Calculated properties

Formula, Space group, Case, Functional, Remark, Result
oxidation of In(OH)2(H2O)-PH2 (cluster representation of InP) at its In–P bond by the aqueous H2O2/H3O⁺ system, -, "3 additional explicit water molecules, 1 M preassociated etchant, stepwise oxidation", LC-ωPBE-D3(BJ)/SMD//B3LYP-D4, "this method missed its lab check; the metal has fewer neighbors than in many solids, so may react far more easily than its film; the metal may hold too few waters; ωB97M-V's barriers on metals are below measured ones", "Gibbs energy barrier at 25 °C (largest rise from the reactants or any minimum reached first) 126.1 kJ/mol; log10 of the Eyring rate per bond in s⁻¹ (25 °C, 1 mol/L of preassociated etchant) -9.3"
gas-phase dissociation Ti(CH2tBu)Cl3⁺ → TiCl3⁺ + CH2tBu, -, -, ωB97M-V//ωB97X-D3(BJ), not checked against measurements; the ion is at best metastable, dissociation energy at 0 K 2.10 eV
unsupported (101) nanosheet comprising 8 cationic layers of m-HfO2 (P21/c), -, 3 H2O adsorbed on each surface per 41 Å² cell, r2SCAN+rVV10, not checked against measurements; sensitive to the arrangement of H; the k-mesh can miss a band edge, ionisation energy (mean of both faces) 6.11 eV; electron affinity (mean of both faces) 1.24 eV; calculated band gap (counting any surface states) 4.9 eV
Aurivillius-phase SrBi2Ta2O9, Cmc21, "C on O's site, on the 8b site with 1 Ta neighbours at a mean 1.89 Å, with the pure elements as reservoirs", HSE06, a lower state may be missing; not checked against measurements, formation energy with Fermi level at valence band top (charge -2) 12.60 eV
4H-SiC, -, "interstitial silicon, 4H polytype, charge +1, spin 1/2, about C1 symmetry, nucleus: Si with 4 C at 1.82 to 2.03 Å and 1 Si at 2.35 Å, 3.43 Å from the atom with the most spin", DD-PBE0 on HSE06 geometries, "this charge is never the stable one; probably depends on the cell's size; sensitive to the k-mesh; rough, as it's sensitive to the k-mesh; the isotropic part lacks core polarization", isotropic ²⁹Si hyperfine coupling a -37.8 MHz; axial ²⁹Si hyperfine coupling b (A∥ = a + 2b) -5.72 MHz
"indium gallium oxide (amorphous, 2 In per 1 Ga)", -, "O atom (bonded to 2 In and 1 Ga; 3.71 Å from the defect) at interstitial H (charge -1; as H on metal; nearest metals In at 1.9 Å, In at 1.9 Å, Ga at 2.3 Å, In at 3.2 Å and Ga at 3.3 Å)", HSE06 on r2SCAN geometries, such values missed their lab check; a learned potential made the glass; usually not the lowest form at this charge, quadrupole coupling C_Q of ¹⁷O 4.57 MHz
"gallium zinc oxide (amorphous, 2 Ga per 1 Zn)", -, "O atom (bonded to 3 Ga; 3.55 Å from the defect) at interstitial H (charge -1; as H on metal; nearest metals Ga at 1.5 Å, Ga at 3.3 Å, Zn at 3.3 Å, Ga at 3.3 Å and Ga at 3.4 Å)", LAK on r2SCAN geometries, "such values missed their lab check; a learned potential made the glass; usually not the lowest form at this charge; includes a lasting rearrangement of the glass; the sign means little, as η is near 1", quadrupole coupling C_Q of ¹⁷O 4.41 MHz
Si-H cleavage by HF2⁻(aq) in SiH(SiH3)(OH)-H (cluster model for Si), -, "plus 3 explicit H2O, etchant conc. 1 M, proceeding associatively", LC-ωPBE-D3(BJ)/SMD//B3LYP-D4, this method missed its lab check, "Gibbs energy of the reactant complex relative to the separated reactants (25 °C) 23.9 kJ/mol; Gibbs energy of the first transition state relative to the separated reactants (Si-F forms, 25 °C) 61.0 kJ/mol; Gibbs energy of the intermediate relative to the separated reactants (adduct, 25 °C) 33.3 kJ/mol; Gibbs energy of the second transition state relative to the separated reactants (Si-H breaks and H transfer, 25 °C) 60.4 kJ/mol; Gibbs energy of the product complex relative to the separated reactants (25 °C) -72.2 kJ/mol"
YAG (Al5Y3O12), -, nickel interstitial, HSE06, a lower state may be missing; this method missed its lab check on levels, zero phonon line (hole capture at charge +1) 3.20 eV; relaxation energy (hole capture at charge +1) 1.91 eV; mean phonon energy (hole capture at charge +1) 50 meV; classical barrier to nonradiative capture (hole capture at charge +1) 0.22 eV; emission peak if radiative (hole capture at charge +1) 1.29 eV; emission width at 300 K (hole capture at charge +1) 0.84 eV
BiSbTe3, P2/m, "interstitial As, an ordered alloy", r2SCAN+rVV10, -, "distance from the As atom to its nearest neighbour, Te (charge +3) 2.77 Å; distance from the As atom to its nearest neighbour, Te (charge -1) 2.58 Å"
TiSi2, Cmcm, "I trapped at a vacancy of Si, the lowest of the inequivalent Si sites, I next to 4 Ti and 8 Si", RPBE on rescaled r2SCAN geometries, "not checked against measurements; the lowest interstitial has a host atom off its site, which may take a high barrier to reach; the small cell strains the interstitial, raising its energy; includes the vacancy's move to another kind of site", "binding energy of interstitial I to the vacancy (positive if they attract, without zero-point energy) 4.88 eV; binding energy of interstitial I to the vacancy (positive if they attract, with zero-point energy from r2SCAN) 4.88 eV"
GaN, -, "pair made of an arsenic substitutional on nitrogen and a beryllium substitutional on gallium, charge 0, spin 1/2, about Cs symmetry, nucleus: Ga with 4 N at 1.94 to 1.95 Å, 4.77 Å from the atom with the most spin, mean of 2 alike", PBEsol on HSE06 geometries, the isotropic part lacks core polarization, isotropic ⁶⁹Ga hyperfine coupling a 33.8 MHz; axial ⁶⁹Ga hyperfine coupling b (A∥ = a + 2b) 5.66 MHz
interphase-boundary diffusion of F along coincidence-matched Rh(111)/N-terminated WC-prototype TaN(0001), -, "16:13 coincidence cell, rotation angle 13.9°, TaN strained by 1.5% and 1.5%", r2SCAN, this method missed its lab check; an idealized interface; some host atoms leave their sites in the lowest form; the defect probably lies lower away from the interface, segregation energy from its most stable site in bulk Rh (negative if bound) -1.90 eV
Ge dangling bond backed by two Si and one Ge near the interface of SiO2 on relaxed Si0.5Ge0.5(001), -, "0.5 Å into the Si0.5Ge0.5 from interface 2, total charge 0, reaction: Ge-H + HCl → Ge-Cl + H2", r2SCAN+rVV10, one path at one site in one model; not checked against measurements, energy of the transition state relative to the neutral passivated site alone and HCl in the gas 1.30 eV; energy of the final state relative to the neutral passivated site alone and HCl in the gas 0.19 eV; reaction energy from separated reactants to separated products -0.37 eV
"amorphous multicomponent oxide with In, Ga and Zn cations in a mole ratio of 2:1:2", -, "O atom (bonded to 3 In and 1 Zn; 3.82 Å from the defect) at an O vacancy (charge 0; the missing O was bonded to 3 In and 1 Zn; nearest metals In at 1.7 Å, Zn at 1.8 Å, In at 2.1 Å, In at 2.6 Å and Zn at 3.5 Å)", HSE06 on r2SCAN geometries, such values missed their lab check; a learned potential made the glass, quadrupole coupling C_Q of ¹⁷O 2.28 MHz
"thermal ALD of CuAl2 on Al-terminated θ-CuAl2(001) from Cu(hfac)(vtms), then AlH(CH3)2", -, "doses: 10 Pa for 2 s then 100 Pa for 10 s, with 5 s purges, hfac: hexafluoroacetylacetonate, vtms: vinyltrimethylsilane, SiC5H12", a mean-field microkinetic model on rev-vdW-DF2 (worse than guessing on published processes), "this model missed its lab check; the model has no sink for the precursor's carbon, so any that stays limits growth; saturation is unsure, as dense layers rebuild the surface; the cycles deposit an excess of the co-reactant's metal, with solid Al2O3 favoured; the co-reactant alone keeps depositing its own metal; not yet steady", net Al growth per cycle (200 °C) 4300 atoms/nm²
monoclinic ZrO2, #14, "beryllium substitutional on zirconium, charge -1, spin 1/2, about C1 symmetry, nucleus: O with 3 Zr at 2.12 to 2.27 Å and 1 O at 2.19 Å, with the most spin", r2SCAN on HSE06 geometries, this charge is never the stable one, quadrupole coupling eQVzz/h of ¹⁷O -9.70 MHz; net spin on the atom (in its Voronoi cell) 0.609 electrons
fluorinated α-Al2O3(0001) with 15.3 F/nm², -, "reaction Al(NH2)* + 2 F* → Al vacancy + AlF2(NH2)(g) at a top Al atom (originally bonded to 3 O and 3 F), A = 1.37 nm² per surface cell", ωB97M-V//r2SCAN+rVV10, not checked against measurements, desorption energy of the etch product 4.77 eV
NbSi2, #180, "free-standing 1.76 nm thick (0001) film, conduction along [11-20] at 300 K, 8 atomic planes thick", PBEsol + non-self-consistent spin-orbit coupling on rescaled r2SCAN geometries, not checked against measurements, ballistic conductance per width 9.49 G₀/nm; ballistic conductance per cross-sectional area 0.420 ×10¹⁵ S/m²; ratio to the bulk's ballistic conductance per area 1.17; ratio to the bulk's conductivity (at the same constant relaxation time) 0.820
S diffusion along the coincidence interface of Cu(111) with two sheets of 2H-MoS2, -, "19:12 coincidence cell, rotation angle 6.6°, MoS2 strained by -0.2% and -0.2%", r2SCAN+rVV10, the same calculation in r2SCAN missed its lab check; an idealized interface, energy of the substitutional S above the most stable state of S there 0.00 eV; energy of the pair of substitutional S and a vacancy on Cu sites above the most stable state of S there 0.12 eV
monoclinic HfO2(010) between TiN(001) electrodes, -, N atom (bonded to 5 Ti at 2.09 to 2.21 Å and 1 Hf at 2.16 Å; 3.0 Å from the defect's centre; in the electrode's outer plane) at F on N's site (in the electrode's outer plane) in a stack, LAK ΔSCF on r2SCAN geometries, "atoms' shifts narrowly missed their lab check; one small model of the interface; the stack has a lower, rebuilt form", "core-level N 1s binding energy (from the Fermi level, calibrated to one measured line) 397.34 eV; core-level N 1s binding-energy shift (relative to the mean line inside the electrode without the defect) 0.37 eV"
unmodified ruthenium (0001), -, "ordered monolayer of the amine C10H6F17N (R-NH2 → RNH2*, R = 1H,1H,2H,2H-perfluorodecyl)", BEEF-vdW on rev-vdW-DF2 geometries, "not checked against measurements; a small difference, which magnifies errors", "reaction energy per added molecule (on going from 2.27 to 2.65 per nm², negative if favourable) -2.3 eV; reaction energy per added molecule (on going from 2.65 to 3.17 per nm², negative if favourable) -1.4 eV"
AlRh, #221, "platinum diffusion by exchange with a vacancy, on the Al sublattice, in a pair with one Al vacancy", RPBE on r2SCAN geometries, not checked against measurements, solute-vacancy binding energy (positive if they attract) -0.13 eV
"a-SiCN:H (21 at.% H, Si46N32C26H28)", -, "reaction Si-H + HCl → Si-Cl + H2 of one molecule with one Si-H bond, at one typical bond of length 1.5 Å, where the Si under attack is bound to H at 1.50 Å and three C at 1.78, 1.82 and 1.97 Å, and the departing H to 1 Si", r2SCAN+rVV10, the glass is a bond-switching model; this glass's gap and easiest reactions may be those of defects, "calculated gap of the cell at Γ (before the molecule comes) 1.77 eV; calculated gap of the cell at Γ (with the molecule beside it, before it reacts) 1.79 eV; calculated gap of the cell at Γ (at the transition state) 1.36 eV; calculated gap of the cell at Γ (in the product) 1.80 eV"